Relaxed structures from a DFT study of these cases:
- C on O's site with added H near the interface of amorphous HfO2 on amorphous InGa3Zn2O8
- C on O's site near the interface of amorphous HfO2 on amorphous InGa3Zn2O8

They can include metastable forms and reference structures, such as a clean host or a free molecule. Learned potentials proposed many of the starting structures, and made any amorphous part.

A periodic cell (CGa30Hf40In10O159Zn20, charge +4), relaxed in r2SCAN:
260
Lattice="11 0 0 0 11 0 0 0 25.96" pbc="T T T"
O 8.225 1.298 0.031
Ga 0.874 4.855 0.189
O 0.625 1.278 0.369
Ga 1.904 9.348 0.481
O 0.757 7.945 0.634
O 4.345 0.008 0.677
O 4.579 5.729 0.745
O 3.558 8.479 0.894
Zn 4.81 1.929 0.951
O 10.216 5.873 0.963
In 9.788 2.387 1.109
O 7.79 9.786 1.31
Zn 7.261 0.706 1.622
In 9.903 9.913 1.629
O 1.799 5.527 1.676
O 7.3 5.971 1.689
Zn 7.033 7.965 1.728
O 1.098 10.316 1.924
Ga 1.442 1.302 2.103
O 3.192 2.06 2.144
Zn 5.697 4.639 2.077
Ga 4.559 9.75 2.087
O 6.177 2.721 2.17
O 0.605 3.039 2.306
In 3.498 6.788 2.339
Ga 0.473 6.909 2.266
Ga 8.976 5.541 2.491
O 9.811 8.028 2.532
O 9.488 0.745 2.565
O 9.01 3.673 2.64
Zn 2.64 3.895 2.563
O 5.907 0.021 2.931
O 5.315 8.069 2.913
O 1.851 7.835 3.158
O 4.146 5.061 3.436
O 3.409 10.177 3.497
Zn 4.179 1.022 3.593
Zn 7.599 2.705 3.551
O 10.654 5.772 3.592
Ga 1.631 9.628 3.648
Ga 0.087 4.002 3.809
O 1.273 0.885 4.032
O 8.215 6.192 4.183
Ga 6.986 10.612 4.37
O 1.91 3.975 4.517
O 7.515 8.875 4.526
In 9.523 7.838 4.588
In 10.255 0.723 4.654
Ga 5.953 7.85 4.677
O 0.023 9.54 4.676
O 8.168 0.988 4.9
O 6.814 3.501 5.062
O 3.957 1.822 5.243
O 10.389 2.956 5.158
Ga 3.313 5.068 5.173
Ga 7.35 5.165 5.385
In 1.997 2.137 5.611
O 5.832 6.24 5.55
O 2.582 6.653 5.556
O 6.065 0.137 5.862
Zn 5.255 2.905 6.049
O 4.919 8.556 6.089
O 9.813 7.84 6.63
O 10.603 0.329 6.729
Ga 7.507 1.083 6.719
O 3.986 4.261 6.718
Ga 3.449 7.604 6.74
Zn 0.007 9.415 6.776
Ga 10.455 3.438 6.946
Ga 4.89 10.236 6.875
C 2.924 10.343 7.002
O 2.24 0.361 7.117
O 2.295 9.165 7.079
O 7.875 5.262 7.202
O 1.148 2.85 7.365
O 6.356 2.273 7.537
Zn 5.974 6.379 7.492
O 9.076 2.386 7.67
O 10.43 5.117 7.7
Ga 9.14 6.596 7.798
O 8.186 10.767 7.907
O 4.067 6.679 8.23
Ga 9.769 0.665 8.324
O 7.367 7.545 8.388
O 5.67 10.347 8.524
Ga 3.964 4.393 8.585
In 7.619 3.62 8.673
Zn 1.946 1.924 8.798
O 0.155 9.614 8.83
Ga 7.241 9.38 8.887
Zn 5.476 1.325 9.1
O 3.834 2.574 9.093
O 5.817 4.874 9.061
Zn 0.57 5.445 9.148
Ga 1.884 9.48 9.535
O 2.451 5.205 9.646
O 10.015 6.952 9.553
O 3.611 8.862 9.594
O 2.077 0.222 9.989
Ga 3.225 7.002 9.985
O 7.056 2.067 10.099
O 9.758 1.057 10.162
In 6.38 6.564 10.246
Ga 10.253 8.734 10.163
O 8.593 9.514 10.295
O 1.536 7.82 10.522
O 1.35 2.539 10.613
O 8.549 4.327 10.578
O 6.241 8.707 10.568
Ga 4.718 9.732 10.816
O 4.973 0.523 10.865
Ga 8.065 0.79 11.029
Zn 0.522 0.61 11.07
O 0.061 4.819 11.059
In 3.38 1.715 11.191
Ga 9.504 5.952 11.163
O 4.526 6.483 11.211
Ga 1.823 4.186 11.352
O 7.969 6.894 11.447
Zn 7.015 3.402 11.591
O 3.563 3.737 11.761
O 10.967 9.463 11.829
In 9.974 3.019 11.893
Ga 7.685 8.77 11.865
O 7.389 10.635 12.324
Ga 1.074 7.914 12.391
O 8.114 2.026 12.512
Ga 4.435 5.145 12.467
O 4.245 9.201 12.517
O 10.465 6.893 12.625
O 10.796 1.26 12.748
O 6.104 4.432 12.798
O 2.598 0.803 12.888
O 2.117 6.314 12.853
O 1.23 3.634 13.167
Zn 10.273 10.421 13.412
O 9.666 4.227 13.591
O 7.488 8.261 13.624
Zn 5.692 8.924 13.713
Zn 3.095 10.126 13.7
Hf 0.324 5.405 13.777
Hf 7.283 0.849 14.117
Hf 1.387 1.832 14.081
O 1.766 8.569 14.089
O 4.276 5.37 14.323
O 5.589 2.095 14.642
Zn 8.306 6.866 14.675
Hf 3.071 6.996 14.747
O 8.85 10.718 14.706
Hf 5.772 4.118 14.911
O 0.506 10.973 15.009
O 4.767 8.025 15.137
O 5.959 10.558 15.155
O 8.31 2.178 15.325
O 7.447 5.107 15.272
O 1.646 5.595 15.353
O 10.091 5.934 15.405
O 0.032 2.446 15.531
O 2.816 2.38 15.451
O 3.145 10.569 15.582
Hf 9.239 4.01 15.731
Hf 9.838 0.897 16.062
Hf 4.459 1.025 16.067
Hf 1.317 9.541 16.28
O 7.718 7.613 16.409
O 2.478 7.708 16.614
Hf 6.071 8.876 16.583
O 10.826 8.07 16.674
O 5.491 4.091 16.895
Hf 1.775 3.083 17.113
O 10.95 4.188 17.066
Hf 0.668 6.244 17.058
O 10.306 10.402 17.397
O 5.877 1.26 17.511
O 8.434 4.387 17.555
O 5.343 7.256 17.637
Hf 6.864 5.775 17.748
O 9.431 1.847 17.844
O 3.479 1.99 17.842
Hf 9.092 8.496 17.769
O 7.537 9.836 17.782
O 2.182 4.879 18.002
O 4.912 9.79 17.988
O 2.131 10.073 17.951
O 1.002 1.784 18.408
Hf 3.565 8.154 18.458
Hf 5.288 2.956 18.692
O 8.209 6.908 18.79
Hf 9.996 3.679 18.872
O 10.709 5.815 18.88
O 1.576 7.563 18.992
Hf 6.383 0.037 19.187
Hf 10.059 0.426 19.2
Hf 2.668 0.562 19.294
O 6.02 4.9 19.321
O 10.104 8.547 19.517
O 6.892 2.174 19.724
O 3.751 6.544 19.702
O 4.622 0.972 19.948
Hf 1.735 5.661 19.916
O 3.214 9.489 20.11
O 8.338 10.855 20.079
O 8.793 4.545 20.201
O 0.765 10.881 20.168
O 0.678 3.909 20.259
O 9.847 2.094 20.403
O 4.234 3.473 20.369
Hf 9.455 6.5 20.458
Hf 0.945 8.838 20.53
O 6.139 9.778 20.871
O 2.368 1.675 21.074
Hf 4.732 5.362 21.113
Hf 7.611 3.253 21.282
O 0.391 6.827 21.259
O 8.092 7.711 21.343
Hf 0.541 2.294 21.497
O 2.625 5.556 21.726
Hf 4.377 9.071 21.843
Hf 8.085 9.659 21.758
Hf 4.227 2.037 21.942
O 6.634 4.913 21.916
O 10.276 9.528 21.873
O 5.291 7.193 22.007
O 2.3 8.434 22.131
O 6.246 2.144 22.5
O 9.124 5.668 22.457
O 4.261 10.996 22.503
O 4.253 3.978 22.845
O 8.723 2.779 22.922
Hf 7.231 6.67 22.917
Hf 1.645 6.757 23.046
O 0.491 3.462 23.11
O 0.462 0.937 23.2
O 7.131 8.733 23.424
O 8.677 10.75 23.476
Hf 10.68 10.163 23.684
Hf 9.689 4.346 23.848
O 0.314 8.205 23.874
O 3.198 1.748 24.003
O 4.274 8.949 23.992
Hf 7.143 2.184 24.39
O 5.809 5.934 24.446
O 3.115 6.33 24.39
O 0.318 5.773 24.497
Hf 3.978 10.903 24.539
O 6.144 0.293 24.709
Hf 1.292 2.17 24.653
Hf 4.153 4.443 24.726
O 8.467 6.68 24.705
O 1.989 10.341 24.929
O 8.05 3.937 25.035
Hf 7.513 9.867 25.077
Hf 4.642 7.446 25.265
Hf 10.243 7.355 25.34
O 5.46 2.987 25.353
O 10.692 3.489 25.533
O 2.345 3.816 25.478
O 9.666 9.427 25.471
Zn 7.253 5.514 25.777
O 6.282 8.373 25.908

A periodic cell (CGa30Hf40In10O159Zn20, charge -2), relaxed in r2SCAN:
260
Lattice="11 0 0 0 11 0 0 0 25.96" pbc="T T T"
O 6.304 8.396 0.028
Ga 0.84 4.827 0.245
O 0.576 1.299 0.352
O 4.4 5.824 0.648
Ga 1.818 9.335 0.589
O 4.313 10.994 0.63
O 0.535 8.028 0.831
O 3.478 8.499 0.896
Zn 4.794 1.902 0.959
O 10.29 5.825 0.989
In 9.693 2.419 1.083
O 7.726 9.975 1.33
O 1.832 5.457 1.737
Zn 7.3 0.856 1.776
O 7.11 5.757 1.824
Zn 7.069 7.942 1.796
In 9.787 9.818 1.828
O 1.014 10.363 1.947
Ga 1.371 1.268 2.119
O 3.115 1.992 2.064
Ga 4.489 9.757 2.077
O 6.245 2.449 2.164
O 0.553 3.019 2.333
Ga 0.588 6.784 2.312
O 8.997 7.737 2.31
O 9.35 0.883 2.533
Ga 8.904 5.672 2.537
In 3.541 6.646 2.525
Zn 2.593 3.759 2.646
O 8.962 3.772 2.566
Zn 6.018 4.282 2.711
O 5.24 8.026 2.852
O 5.784 10.951 2.958
O 1.841 7.916 3.061
O 4.213 4.747 3.332
O 3.33 10.293 3.406
Zn 4.171 1.082 3.606
O 10.645 5.826 3.603
Ga 0.064 4.019 3.85
Ga 1.572 9.69 3.755
O 10.324 9.594 3.916
Zn 8.142 2.786 4.006
O 1.191 0.808 4.095
O 8.211 6.095 4.333
Ga 6.797 10.704 4.446
In 9.161 7.939 4.536
In 10.155 0.658 4.601
O 7.232 8.944 4.636
O 1.738 3.815 4.67
Ga 5.639 7.944 4.667
O 6.645 3.737 4.796
O 3.014 6.41 4.846
O 3.874 2.425 4.899
O 8.098 0.982 4.998
O 9.996 3.01 5.014
Ga 3.373 4.644 5.137
O 1.517 9.146 5.534
Ga 7.199 5.287 5.604
O 5.897 6.533 5.792
O 4.338 8.599 5.808
O 5.877 0.368 5.855
In 2.102 1.681 5.896
Ga 2.644 7.78 5.947
Zn 5.329 2.884 5.993
O 9.694 7.904 6.54
O 10.589 0.187 6.598
Zn 4.501 10.278 6.749
Ga 10.21 3.425 6.827
O 4.132 4.381 6.831
Zn 0.08 9.271 6.8
Ga 7.358 0.986 6.865
O 7.989 4.961 7.235
O 10.52 5.179 7.227
O 0.793 2.644 7.346
C 3.145 0.5 7.37
Zn 5.549 7.604 7.399
O 8.906 2.271 7.601
Ga 9.123 6.514 7.649
O 6.115 2.214 7.656
O 1.973 7.431 7.663
O 5.817 9.436 7.967
O 8.185 10.788 8.012
Ga 9.874 0.61 8.247
Zn 0.903 5.874 8.271
Ga 4.477 1.476 8.412
O 7.525 7.359 8.353
Ga 4.159 4.777 8.698
O 0.411 9.888 8.726
In 7.509 3.519 8.782
O 4.5 6.73 8.824
Ga 7.475 9.217 8.769
Ga 2.232 10.556 8.769
Zn 1.548 2.605 9.052
O 3.595 2.998 9.162
O 10.243 6.845 9.236
Ga 2.807 7.475 9.376
O 5.891 4.658 9.565
O 2.361 5.514 9.577
O 3.34 9.251 9.621
Ga 10.751 8.679 10
O 4.798 0.679 10.115
O 1.949 0.855 10.11
O 9.892 1.034 10.082
In 6.318 6.654 10.118
O 8.978 9.255 10.121
O 7.07 2.109 10.259
O 6.435 8.895 10.435
O 8.825 4.178 10.494
Ga 4.836 9.88 10.546
O 1.322 7.827 10.618
O 0.993 3.274 10.748
Ga 9.519 5.889 10.702
Ga 8.256 0.965 10.998
In 3.499 2.017 11.125
Zn 0.468 0.444 11.179
O 8.1 6.853 11.247
Ga 1.818 4.879 11.363
Zn 7.273 3.483 11.682
O 3.504 4.054 11.702
O 10.959 5.43 11.742
Ga 7.952 8.82 11.66
O 5.081 6.753 11.843
O 0.088 9.632 11.884
In 10.293 3.143 12.046
O 7.705 10.704 12.217
O 4.662 9.619 12.346
Ga 4.73 5.117 12.48
Ga 1.15 8.092 12.49
O 8.436 2.078 12.569
O 2.109 6.384 12.825
O 3.096 1.119 12.932
O 0.149 1.319 12.919
O 6.165 4.116 13.021
Zn 5.683 8.151 13.142
O 1.31 3.817 13.371
O 7.586 8.322 13.378
O 10.629 7.506 13.498
Zn 10.395 10.416 13.489
Zn 3.502 10.285 13.626
O 9.701 4.234 13.804
Hf 0.23 5.582 13.872
O 2.188 8.698 14.013
Hf 7.484 0.811 14.091
Hf 1.764 2.08 14.062
O 4.263 5.309 14.329
Zn 8.943 7.595 14.519
O 5.836 2.027 14.745
Hf 3.18 6.972 14.682
O 8.935 10.673 14.774
O 4.925 8.005 14.932
Hf 5.57 3.993 15.082
O 0.437 10.615 15.118
O 8.599 2.14 15.346
O 6.134 10.616 15.3
O 1.653 5.743 15.357
O 3.263 2.652 15.481
O 3.252 10.712 15.503
O 7.209 5.024 15.607
O 10.041 5.973 15.633
O 0.685 2.018 15.784
Hf 9.047 4.142 15.771
Hf 10.03 0.845 16.116
Hf 4.673 0.99 16.125
O 7.968 7.914 16.149
Hf 1.609 9.452 16.172
Hf 6.17 8.854 16.428
O 2.756 7.704 16.601
O 0.013 8.108 16.754
O 10.953 4.055 16.979
O 5.379 3.946 17.099
Hf 0.645 6.186 17.063
Hf 1.903 2.999 17.159
O 5.481 7.169 17.546
O 10.056 10.387 17.54
O 5.986 1.197 17.647
O 8.438 4.267 17.715
Hf 6.822 5.592 17.829
Hf 9.135 8.488 17.759
O 3.52 1.841 17.874
O 9.576 1.824 17.901
O 4.924 9.708 17.912
O 2.139 10.134 17.904
O 2.165 4.848 18.003
O 7.463 9.656 17.952
Hf 3.692 8.072 18.451
O 1.094 1.849 18.609
O 8.223 6.831 18.683
Hf 5.285 2.82 18.85
Hf 10.078 3.638 18.875
O 10.738 5.751 18.881
O 1.665 7.527 19.001
Hf 10.053 0.412 19.29
Hf 2.666 0.518 19.336
Hf 6.406 10.921 19.252
O 6.096 4.74 19.47
O 10.124 8.428 19.564
O 3.845 6.438 19.683
O 6.93 2.079 19.826
Hf 1.776 5.636 19.921
O 4.624 0.932 19.998
O 3.255 9.418 20.103
O 0.772 10.785 20.175
O 8.352 10.796 20.15
O 0.717 3.926 20.332
O 8.865 4.511 20.256
Hf 9.446 6.488 20.448
O 9.853 2.087 20.482
O 4.173 3.441 20.455
Hf 0.962 8.772 20.527
O 6.137 9.745 20.977
O 2.348 1.621 21.156
Hf 4.726 5.323 21.228
Hf 7.615 3.271 21.297
O 0.396 6.782 21.255
O 8.046 7.675 21.328
Hf 0.546 2.326 21.55
O 2.639 5.589 21.744
Hf 8.116 9.61 21.841
Hf 4.354 9.052 21.887
O 10.278 9.477 21.944
Hf 4.186 2.03 22.047
O 6.634 4.902 22.012
O 5.29 7.183 22.039
O 2.255 8.437 22.165
O 6.209 2.151 22.503
O 9.135 5.716 22.476
O 4.197 10.977 22.523
O 4.222 3.997 22.934
O 8.668 2.847 22.975
Hf 7.245 6.66 22.99
O 0.44 3.498 23.146
Hf 1.598 6.748 23.089
O 0.423 0.938 23.233
O 7.261 8.677 23.539
O 8.687 10.754 23.505
Hf 10.677 10.145 23.768
Hf 9.603 4.415 23.944
O 3.138 1.716 24.033
O 0.279 8.174 23.969
O 4.28 8.943 24.005
O 3.109 6.397 24.345
Hf 7.084 2.19 24.411
O 5.816 5.963 24.489
O 0.304 5.784 24.554
Hf 3.893 10.857 24.573
O 6.068 0.306 24.653
Hf 1.236 2.193 24.674
Hf 4.121 4.52 24.849
O 8.487 6.437 24.782
O 1.894 10.255 24.961
O 8.017 3.879 25.154
Hf 7.504 9.988 25.183
O 5.411 3.015 25.376
Hf 10.168 7.341 25.435
Hf 4.634 7.471 25.374
O 10.652 3.491 25.541
O 2.304 3.834 25.489
O 9.608 9.4 25.525
O 8.211 1.228 25.861
Zn 7.099 5.391 25.921

A periodic cell (CGa30Hf40In10O159Zn20, charge +3, net moment 1 μB), relaxed in r2SCAN:
260
Lattice="11 0 0 0 11 0 0 0 25.96" pbc="T T T"
O 8.204 1.453 0.013
O 6.196 8.419 0.028
Ga 0.84 4.873 0.118
O 0.63 1.32 0.405
Ga 1.795 9.41 0.545
O 4.183 0.034 0.703
Zn 4.703 1.917 0.76
O 4.465 5.806 0.805
O 10.252 5.87 0.935
O 0.359 8.243 0.878
O 3.411 8.515 0.971
In 9.799 2.405 1.103
O 7.741 9.912 1.293
Zn 7.306 0.794 1.617
O 1.784 5.609 1.612
O 7.16 5.826 1.671
Zn 7.064 7.984 1.751
In 9.816 9.779 1.776
Zn 5.625 4.647 2.034
O 1.238 10.424 2.001
Ga 1.482 1.305 2.115
O 3.193 2.143 2.142
Ga 4.455 9.858 2.14
Ga 0.466 6.843 2.23
O 6.066 2.666 2.288
O 0.619 3.066 2.333
O 9.004 7.738 2.351
O 9.333 0.829 2.513
Zn 2.529 3.963 2.493
Ga 8.856 5.693 2.487
In 3.433 6.83 2.51
O 9.043 3.763 2.685
O 5.831 0.091 2.88
O 5.216 8.133 2.875
O 1.671 7.922 3.128
Zn 4.681 1.78 3.415
O 4.155 4.861 3.359
Zn 7.597 2.893 3.631
O 10.597 5.87 3.582
Ga 10.886 4.052 3.725
O 3.432 10.162 3.725
Ga 1.466 9.678 3.783
O 10.406 9.599 3.932
O 1.147 0.822 4.056
O 8.141 6.029 4.289
Ga 6.913 10.598 4.271
O 1.861 4.076 4.547
In 9.214 7.852 4.486
In 10.065 0.699 4.568
O 7.279 8.85 4.568
Ga 5.625 7.936 4.669
O 3.156 6.766 4.841
O 7.984 0.995 4.946
O 6.505 3.575 5.035
O 10.372 2.884 5.061
Ga 3.419 5.021 5.111
O 3.855 1.642 5.21
In 1.83 2.2 5.436
Ga 4.013 10.623 5.439
Ga 7.138 5.202 5.536
O 5.767 6.423 5.675
O 1.712 9.401 5.667
O 5.832 10.957 5.724
Ga 2.718 7.936 6.121
O 4.498 8.724 6.062
Zn 5.057 2.923 6.196
O 9.788 7.872 6.469
O 10.411 0.14 6.605
Ga 7.142 0.892 6.678
Ga 10.385 3.404 6.839
O 3.911 4.384 6.778
Zn 0.067 9.309 6.758
O 7.979 5.112 7.194
O 10.607 5.156 7.211
O 1.005 2.57 7.268
Zn 5.563 7.395 7.327
O 6.254 2.234 7.529
C 3.594 10.799 7.536
O 9.067 2.382 7.624
Ga 9.186 6.512 7.556
O 2.05 7.431 7.751
O 4.637 0.011 8.045
O 7.932 10.787 7.971
O 7.388 7.558 8.105
Ga 9.664 0.674 8.183
Zn 0.932 5.877 8.319
In 7.643 3.583 8.654
Ga 4.1 4.649 8.736
O 0.46 9.662 8.696
O 4.528 6.673 8.775
Ga 7.683 9.188 8.865
Zn 1.705 2.561 8.983
Ga 2.192 10.199 8.984
O 3.686 2.84 9.096
O 10.196 6.807 9.201
Zn 5.361 1.795 9.265
O 5.911 4.585 9.431
Ga 2.874 7.336 9.496
O 2.405 5.408 9.581
O 3.471 9.111 9.755
O 1.909 0.717 9.922
O 9.791 0.902 10.008
Ga 10.784 8.569 10.049
O 7.099 2.081 10.103
In 6.249 6.586 10.096
O 9.021 9.203 10.149
O 6.386 8.947 10.241
O 8.805 4.136 10.431
O 1.355 7.696 10.633
O 4.779 0.661 10.69
O 1.123 3.079 10.724
Ga 9.506 5.829 10.692
Ga 4.84 9.862 10.842
Ga 8.203 0.907 11.007
Zn 0.401 0.371 11.068
O 8.054 6.846 11.068
In 3.219 1.931 11.236
Ga 1.825 4.728 11.444
Zn 7.263 3.479 11.607
O 3.543 3.963 11.658
O 10.939 5.255 11.675
Ga 7.918 8.766 11.676
O 5.029 6.676 11.791
O 0.115 9.529 11.842
In 10.259 3.089 12.046
O 7.615 10.609 12.158
O 8.315 2.041 12.5
Ga 4.695 5.05 12.507
Ga 1.137 7.963 12.523
O 4.697 9.387 12.544
O 10.954 1.215 12.752
O 2.101 6.236 12.832
O 2.782 0.83 12.925
O 6.235 4.173 12.955
Zn 5.73 7.909 13.248
O 1.249 3.629 13.29
O 7.624 8.142 13.348
O 10.579 7.332 13.395
Zn 10.378 10.356 13.447
Zn 3.459 10.14 13.7
O 9.671 4.148 13.812
Hf 0.234 5.446 13.883
Hf 7.366 0.754 14.095
Hf 1.512 1.829 14.11
O 2.113 8.566 14.051
O 4.293 5.21 14.353
Zn 8.924 7.368 14.566
O 5.682 2.003 14.68
Hf 3.158 6.87 14.744
O 8.917 10.639 14.687
Hf 5.754 3.996 15.031
O 4.91 7.875 14.987
O 0.559 10.824 15.023
O 8.394 2.082 15.334
O 6.097 10.584 15.266
O 1.647 5.596 15.381
O 2.955 2.362 15.484
O 7.348 5.021 15.591
O 10.064 5.891 15.615
O 3.279 10.52 15.575
O 0.282 2.242 15.7
Hf 9.142 4.008 15.836
Hf 9.905 0.823 16.082
Hf 4.569 0.963 16.109
O 7.925 7.836 16.157
Hf 1.52 9.442 16.184
Hf 6.148 8.837 16.436
O 2.662 7.65 16.607
O 10.961 8.069 16.68
O 5.38 3.953 17.007
Hf 1.791 2.979 17.136
O 10.945 4.102 17.094
Hf 0.668 6.176 17.089
O 10.159 10.356 17.461
O 5.929 1.212 17.587
O 5.461 7.179 17.566
O 8.427 4.255 17.739
Hf 9.12 8.476 17.728
Hf 6.846 5.62 17.785
O 9.493 1.815 17.854
O 3.475 1.866 17.876
O 4.929 9.713 17.92
O 7.495 9.705 17.86
O 2.12 10.049 17.921
O 2.172 4.8 18.02
Hf 3.666 8.073 18.435
O 1.024 1.751 18.532
O 8.23 6.839 18.686
Hf 5.254 2.843 18.773
Hf 10.034 3.634 18.92
O 10.738 5.754 18.925
O 1.637 7.498 18.989
Hf 10.055 0.4 19.221
Hf 6.386 10.934 19.178
Hf 2.662 0.489 19.306
O 6.078 4.756 19.413
O 10.119 8.441 19.532
O 3.819 6.44 19.656
O 6.89 2.097 19.781
Hf 1.763 5.603 19.921
O 4.613 0.93 19.982
O 3.248 9.412 20.092
O 8.334 10.801 20.085
O 0.752 10.794 20.187
O 0.723 3.875 20.329
O 8.863 4.529 20.316
O 9.852 2.059 20.432
O 4.167 3.438 20.413
Hf 9.442 6.515 20.451
Hf 0.954 8.771 20.49
O 6.103 9.739 20.882
O 2.361 1.57 21.132
Hf 4.726 5.323 21.142
Hf 7.567 3.264 21.255
O 0.383 6.796 21.279
O 8.023 7.692 21.324
Hf 0.552 2.246 21.503
O 2.647 5.605 21.746
Hf 8.046 9.647 21.768
Hf 4.361 9.042 21.855
O 10.207 9.47 21.918
Hf 4.208 1.995 21.963
O 6.61 4.911 21.984
O 5.257 7.173 22.001
O 2.26 8.457 22.142
O 6.211 2.144 22.518
O 9.102 5.76 22.549
O 4.25 10.961 22.539
O 8.703 2.766 22.887
O 4.208 3.954 22.876
Hf 7.181 6.697 22.938
O 0.518 3.443 23.111
Hf 1.611 6.788 23.051
O 0.403 0.931 23.236
O 7.031 8.759 23.416
O 8.589 10.782 23.471
Hf 10.607 10.158 23.703
Hf 9.699 4.312 23.775
O 0.325 8.231 23.978
O 4.213 8.907 24.027
O 3.186 1.72 24.052
Hf 7.133 2.229 24.372
O 3.045 6.345 24.435
O 0.258 5.803 24.483
O 5.724 5.979 24.484
Hf 3.915 10.845 24.549
Hf 1.278 2.148 24.66
Hf 4.105 4.501 24.72
O 6.076 0.345 24.798
O 8.337 6.853 24.787
O 8.022 4.022 24.928
O 1.911 10.336 24.948
Hf 7.449 9.875 25.082
O 5.462 3.089 25.404
Hf 10.143 7.379 25.357
Hf 4.56 7.46 25.39
O 9.553 9.46 25.447
O 10.658 3.492 25.508
O 2.318 3.817 25.498
Zn 7.202 5.531 25.749
